Simulation summary

a Ba2Pd6GaAs(11-20) slab (R-3m, #166) (9.9 Å thick) was studied in DFT-HSE06, where its electron work function equals 3.79 eV.
A neutral Ni vacancy (VNi) (12-fold site) in TiNi12 (I4/mmm, #139) (26-atom host supercell) was studied in DFT-r2SCAN, where its average DOS within approximately ±0.4 eV of the Fermi level equals 1.203 states/eV per atom, its spin polarisation in the vicinity of the Fermi level equals -60.87 %, its net μ_spin per cell equals 12.2 μB and its maximum spin magnetic moment on a single atom equals 0.743 μB.
The (110) surface of Pb4SnS5 (C2/m) (7.8 Å film) was studied in r²SCAN+rVV10+SOC, where its valence band maximum below the vacuum level equals 5.02 eV.
Within HSE12s, a ScNi2Al2(100) slab (P4/nmm, #129) (3.8 Å thick) is found to have an average DOS within approximately ±0.2 eV of the Fermi level of 0.529 states/eV per atom.
Within DFT-PBEsol, a neutral Bi-on-Ni antisite (BiNi) in AuNiBi2 (P-3m1, #164) (36-site supercell, all Δμ = 0 relative to the elemental phases) (remark: doubtful) is found to have an E_form of 1.83 eV.
Ti substituting for Ta (Ti_Ta) (site 2 of 3) in Ta3Nb2VC6 (P3m1, #156) (1 in every 12 substituted) was studied in DFT-PBEsol, where its energy of substitution equals -0.85 eV.
Within DFT-r2SCAN, AgCu7 (P2/m) is found to have a unit cell dimension a of 4.472 angstrom, a b-axis length of 2.603 angstrom and a lattice parameter c of 8.556 angstrom.
Within r²SCAN+rVV10, the (11-20) surface of RuNi2Cu (R3m) (7.7 Å film) is found to have an electron work function of 4.32 eV.
The (110) surface of CuAu5Sn4 (I4) (17.8 Å film) was studied in r²SCAN+SOC (remark: doubtful: it includes the strain energy of another functional's geometry), where its surface energy γ equals 0.55 J m-2.
The (101) surface of TaWSi4 (P4/mmm) (12.0 Å film) was studied in DFT-r2SCAN, where its electron work function equals 5.05 eV.
V2Pd3Au3 (Fmmm, #69) was studied in DFT-r2SCAN, where its enthalpy of formation equals -0.18 eV per atom.
Within SevenNet-0 (machine-learned potential), a Pt2NiSi4(11-20) slab (R-3m, #166) (9.4 Å thick) is found to have a surface energy γ of 0.91 J m-2.